First-principles data

PBEsol on HSE06 geometries gives the C-La pair (C_O–La_Al) in sapphire (aluminum oxide) (charge -1, spin 1/2, about C1 symmetry, nucleus: Al with 5 O at 1.89 to 2.04 Å and 1 C at 1.96 Å, 1.96 Å from the atom with the most spin) (remark: the isotropic part lacks core polarization) an isotropic ²⁷Al hyperfine coupling a of -22.6 MHz and an axial ²⁷Al hyperfine coupling b (A∥ = a + 2b) of 1.68 MHz.
HSE gives the Ge-S pair (Ge_Al–S_N) in wurtzite aluminum nitride (P6₃mc, No. 186) (charge -1, spin 1/2, about Cs symmetry, nucleus: Al with 4 N at 1.86 to 1.91 Å, 3.18 Å from the atom with the most spin, mean of 2 alike) (remark: the isotropic part lacks core polarization) an isotropic ²⁷Al hyperfine coupling a of 8.29 MHz and an axial ²⁷Al hyperfine coupling b (A∥ = a + 2b) of 0.49 MHz.